We ran r2SCAN on a neutral Ta vacancy (V<sub>Ta</sub>) in Mg<sub>3</sub>TiTa<sub>3</sub>N<sub>8</sub> (R-3m, rhombohedral) (relative to the pure elements, supercell of 30 atoms) and found that its formation energy is 8.76 eV. When a neutral Al vacancy (V<sub>Al</sub>) (next to 3 Co and 3 Cu) in Hf<sub>2</sub>CoCu<sub>3</sub>Al<sub>2</sub> (P3m1, trigonal) (relative to the pure elements, supercell of 32 atoms) is calculated with r2SCAN, the formation energy is 3.51 eV. When a neutral Ta-on-Mo antisite defect (Ta<sub>Mo</sub>) in TaMoCN (P-3m1, trigonal) (relative to the pure elements, supercell of 32 atoms) is calculated with r2SCAN+rVV10, the formation energy is -0.90 eV. When a neutral Pd vacancy (V<sub>Pd</sub>) in Zr<sub>2</sub>PdSi<sub>2</sub> (Immm, orthorhombic) (relative to the pure elements, supercell of 35 atoms) is calculated with PBEsol, the formation energy is 2.76 eV. We ran PBEsol on a neutral C-on-B antisite defect (C<sub>B</sub>) in V<sub>5</sub>B<sub>2</sub>C (I4/mcm, tetragonal) (relative to the pure elements, supercell of 32 atoms) and found that its formation energy is 0.10 eV. We ran HSE06 on a neutral Cu-on-Zn antisite defect (Cu<sub>Zn</sub>) in PdCuZn<sub>2</sub> (P4/mmm, tetragonal) (relative to the pure elements, supercell of 32 atoms) (remark: doubtful: it includes the strain energy of another functional's geometry) and found that its formation energy is 0.26 eV. We ran PET-OMAD-S (machine-learned potential) on a neutral C vacancy (V<sub>C</sub>) (site 4 of 4) in Hf<sub>5</sub>Ta<sub>2</sub>C<sub>7</sub> (C2/m, monoclinic) (relative to the pure elements, supercell of 42 atoms) and found that its formation energy is 1.47 eV. When a neutral P-on-As antisite defect (P<sub>As</sub>) (next to 5 Al and 1 Ga) in GaAl<sub>6</sub>P<sub>3</sub>As<sub>4</sub> (P-1, triclinic) (relative to the pure elements, supercell of 28 atoms) is calculated with HSE06 (remark: doubtful: it includes the strain energy of another functional's geometry), the formation energy is -0.15 eV. We ran PBEsol on a neutral Pt vacancy (V<sub>Pt</sub>) in Hf<sub>5</sub>Pt<sub>3</sub> (P6<sub>3</sub>/mcm, hexagonal) (Pt-rich limit, 32-atom supercell) and found that its formation energy is 4.30 eV. We ran PBEsol+D3 on a neutral Se vacancy in a sheet of Mg2SeI2 (35-atom cell, from the pure elements) (remark: doubtful: it includes the strain energy of another functional's geometry) and found that its formation energy is 4.55 eV. We ran r2SCAN on a neutral Ni vacancy (V<sub>Ni</sub>) in Fe<sub>4</sub>CoPd<sub>2</sub>Ni (P4/mmm, tetragonal) (relative to the pure elements, supercell of 32 atoms) and found that its formation energy is 1.80 eV. We ran PBEsol on a neutral Cu-on-In antisite in GdCu4In (F-43m) (24-atom cell, from the pure elements) and found that its formation energy is 0.89 eV. When a neutral Si-on-Te antisite defect (Si<sub>Te</sub>) in a sheet of Si<sub>2</sub>Te (Si-rich limit, 24-atom supercell) is calculated with PET-OMAD-S (machine-learned potential), the formation energy is 1.32 eV. When a neutral N-on-C antisite (next to 5 Hf and 1 Ta) in Hf4TaC3N2 (Cm) (30-atom cell, from the pure elements) is calculated with r2SCAN, the formation energy is -1.25 eV. When a neutral Se vacancy (V<sub>Se</sub>) (2-fold site) in Al<sub>2</sub>Se<sub>3</sub> (I4<sub>1</sub>md, tetragonal) (Al-rich limit, 30-atom supercell) is calculated with revTPSS (remark: doubtful: it includes the strain energy of another functional's geometry), the formation energy is 1.76 eV. We ran HSE06 on a neutral Cd-on-Te antisite defect (Cd<sub>Te</sub>) (site 2 of 4) in Cd<sub>2</sub>STe (R3m, rhombohedral) (relative to the pure elements, supercell of 48 atoms) (remark: doubtful: it includes the strain energy of another functional's geometry) and found that its formation energy is 3.47 eV. When a neutral Sc vacancy (V<sub>Sc</sub>) (site 2 of 3) in Sc<sub>5</sub>Pd<sub>4</sub>Au (P4/mmm, tetragonal) (relative to the pure elements, supercell of 40 atoms) is calculated with PET-MAD-S 1.6 (machine-learned potential), the formation energy is 2.39 eV. When a neutral K vacancy (V<sub>K</sub>) (14-fold site) in K<sub>2</sub>Li<sub>2</sub>SSe (P4mm, tetragonal) (relative to the pure elements, supercell of 24 atoms) is calculated with PBEsol, the formation energy is 2.70 eV. When a neutral Zr vacancy (V<sub>Zr</sub>) in ZrNi<sub>4</sub>Ag (F-43m, cubic) (relative to the pure elements, supercell of 24 atoms) is calculated with r2SCAN, the formation energy is 5.07 eV. We ran BEEF-vdW on a neutral C vacancy (site 2 of 3) in Ti6C5F (C2/m) (36-atom cell, from the pure elements) (remark: doubtful: it includes the strain energy of another functional's geometry) and found that its formation energy is 1.98 eV. We ran HSE06 on a neutral Ca-on-Au antisite in CaAuZn2Ge (I4mm) (25-atom cell, from the pure elements) (remark: doubtful: it includes the strain energy of another functional's geometry) and found that its formation energy is 2.33 eV. We ran LDA on a neutral In vacancy (V<sub>In</sub>) (6-fold site) in CaMg<sub>6</sub>In<sub>4</sub> (P-6m2, hexagonal) (relative to the pure elements, supercell of 33 atoms) (remark: doubtful: it includes the strain energy of another functional's geometry) and found that its formation energy is 0.91 eV. We ran r2SCAN on a neutral Co vacancy (V<sub>Co</sub>) (16-fold site) in ZrCo<sub>5</sub> (F-43m, cubic) (Co-rich limit, 24-atom supercell) and found that its formation energy is 1.76 eV. We ran mBEEF on a neutral Ca-on-I antisite in KCa2O6I (R3) (40-atom cell, from the pure elements) (remark: doubtful: it includes the strain energy of another functional's geometry) and found that its formation energy is 3.08 eV. We ran PET-MAD-S 1.6 (machine-learned potential) on a neutral In vacancy (V<sub>In</sub>) (site 1 of 2) in Mg<sub>12</sub>PtIn<sub>3</sub> (P4/mmm, tetragonal) (relative to the pure elements, supercell of 32 atoms) and found that its formation energy is 1.49 eV. When a neutral Au vacancy (V<sub>Au</sub>) (10-fold site) in Sr<sub>2</sub>Au<sub>6</sub>Ge<sub>3</sub> (P31m, trigonal) (relative to the pure elements, supercell of 33 atoms) is calculated with HSE06 (remark: doubtful: it includes the strain energy of another functional's geometry), the formation energy is 0.78 eV. We ran HSE06 on a neutral O interstitial defect (O<sub>i</sub>) in Ag<sub>3</sub>BrI<sub>2</sub> (Cm, monoclinic) (relative to the pure elements, supercell of 30 atoms) (remark: doubtful: it includes the strain energy of another functional's geometry) and found that its formation energy is 1.39 eV. We ran r2SCAN+D3(BJ) on a neutral Al vacancy (V<sub>Al</sub>) in InAlB<sub>2</sub>N<sub>4</sub> (Pmm2, orthorhombic) (relative to the pure elements, supercell of 32 atoms) (remark: doubtful: it includes the strain energy of another functional's geometry) and found that its formation energy is 5.85 eV. When a neutral Hf vacancy (V<sub>Hf</sub>) (13-fold site) in Hf<sub>4</sub>O (R-3, rhombohedral) (O-rich limit, 30-atom supercell) is calculated with r2SCAN+D3(BJ)-ATM (remark: doubtful), the formation energy is 1.72 eV. We ran HSE06 on a neutral W vacancy (site 4 of 4) in V5W11 (P4/mmm) (32-atom cell, V-rich) (remark: doubtful: it includes the strain energy of another functional's geometry) and found that its formation energy is 4.47 eV. We ran HSE06 on a neutral In vacancy (V<sub>In</sub>) (site 2 of 4) in In<sub>3</sub>Se<sub>2</sub>S<sub>2</sub> (R3m, rhombohedral) (relative to the pure elements, supercell of 28 atoms) (remark: doubtful: it includes the strain energy of another functional's geometry) and found that its formation energy is -0.06 eV. When a neutral Rh vacancy (V<sub>Rh</sub>) in Rh<sub>2</sub>InSi (P4/mmm, tetragonal) (relative to the pure elements, supercell of 32 atoms) is calculated with r2SCAN, the formation energy is 1.68 eV.